- Ti5Si2N3 (R-3m): phonons alone in r2SCAN, at 300 K electron λ_mfp (300 K, r2SCAN, any SOC correction applied) 5.9 nm, phonon-limited electrical resistivity at 300 K (r2SCAN, including any spin-orbit correction) 31.80 uOhm cm
- Ca3Pt3Al (Cmcm): the Boltzmann equation for a metal (on r2SCAN's electron-phonon coupling, with PBEsol's spin-orbit correction) electron λ_mfp (300 K, r2SCAN, any SOC correction applied) 9.2 nm, phonon-limited electrical resistivity at 300 K (r2SCAN, including any spin-orbit correction) 28.58 uOhm cm, electrical resistivity of a square nanowire 8 nm wide at 300 K (r2SCAN, with any SOC correction) 26.4 uOhm cm, τ_Drude (300 K, r2SCAN, SOC-corrected where applicable) 17.8 fs, r2SCAN electrical resistivity anisotropy ratio (max/min, including any SOC correction) 3.99, phonon-limited resistivity at 300 K along the most conductive direction (r2SCAN, with any spin-orbit correction) 15.73 uOhm cm
- ordered YSe0.8S0.2 (I4/mmm): phonons alone in r2SCAN, at 300 K electron λ_mfp (300 K, r2SCAN, any SOC correction applied) 2.9 nm, phonon contribution to the electrical resistivity at 300 K 50.15 uOhm cm
- Pd8InBi2 (Immm): the Boltzmann equation for a metal (on r2SCAN's electron-phonon coupling, with PBEsol's spin-orbit correction) electron λ_mfp (300 K, r2SCAN, any SOC correction applied) 10.5 nm, phonon contribution to the electrical resistivity at 300 K 18.98 uOhm cm, electrical resistivity of a square nanowire 8 nm wide at 300 K (r2SCAN, with any SOC correction) 24.5 uOhm cm, τ_Drude (300 K, r2SCAN, SOC-corrected where applicable) 16.8 fs, r2SCAN electrical resistivity anisotropy ratio (max/min, including any SOC correction) 2.57, phonon-limited resistivity at 300 K along the most conductive direction (r2SCAN, with any spin-orbit correction) 11.84 uOhm cm
- Hf4WN4 (I4/m): the Boltzmann equation for a metal (on r2SCAN's electron-phonon coupling, with PBEsol's spin-orbit correction) electron λ_mfp (300 K, r2SCAN, any SOC correction applied) 8.4 nm, phonon-limited electrical resistivity at 300 K (r2SCAN, including any spin-orbit correction) 39.36 uOhm cm, electrical resistivity of a square nanowire 8 nm wide at 300 K (r2SCAN, with any SOC correction) 56.2 uOhm cm, τ_Drude (300 K, r2SCAN, SOC-corrected where applicable) 10.4 fs, ratio of the resistivity along the least conductive direction to that along the most conductive 2.53, lowest principal resistivity ρ_min at 300 K (phonon scattering only) 31.43 uOhm cm
- NaCl-type tin monophosphide: the Boltzmann equation for a metal (on r2SCAN's electron-phonon coupling, with PBEsol's spin-orbit correction) electron λ_mfp (300 K, r2SCAN, any SOC correction applied) 10.4 nm, phonon contribution to the electrical resistivity at 300 K 9.18 uOhm cm, electrical resistivity of a square nanowire 8 nm wide at 300 K (r2SCAN, with any SOC correction) 15.8 uOhm cm, τ_Drude (300 K, r2SCAN, SOC-corrected where applicable) 6.9 fs, r2SCAN electrical resistivity anisotropy ratio (max/min, including any SOC correction) 1.00, phonon-limited resistivity at 300 K along the most conductive direction (r2SCAN, with any spin-orbit correction) 9.18 uOhm cm
- Nb2CP (P63/mmc): phonons alone in r2SCAN, at 300 K electron λ_mfp (300 K, r2SCAN, any SOC correction applied) 7.2 nm, phonon contribution to the electrical resistivity at 300 K 18.24 uOhm cm
- MoCrAl2B2 (Amm2): phonons alone in r2SCAN, at 300 K electron λ_mfp (300 K, r2SCAN, any SOC correction applied) 10.9 nm, phonon contribution to the electrical resistivity at 300 K 31.90 uOhm cm